- Nb6IrSn (Pm-3): HSE V/N 17.6 Å³/atom
- tetragonal Ti$_{3}$W$_{5}$ (I$\bar{4}$m2, tetragonal): r²SCAN phonon resistivity ρ$_{ph}$ perpendicular to c at T = 300 K 19.39 μΩ cm, c-axis electron-phonon resistivity at 300 K 45.62 μΩ cm, electron-phonon coupling parameter 0.590, electron mean free path (EMFP) at 300 K 3.794 nm
- trigonal Rb$_{2}$YScS$_{4}$ (P$\bar{3}$m1, trigonal): GGA-PBEsol C33 92.43 GPa, C44 29.06 GPa, ν (Hill average) 0.247, polycrystalline longitudinal sound velocity 4.944 km s⁻¹, speed of sound (shear waves, polycrystal) 2.867 km s⁻¹, elastic Debye temperature θ$_{D}$ 324.4 K
- hexagonal CsSrCO$_{3}$F (P$\bar{6}$m2, hexagonal), +0.75% biaxial strain in the (11-20) plane: HSE theoretical band gap E$_{g}$ 6.02 eV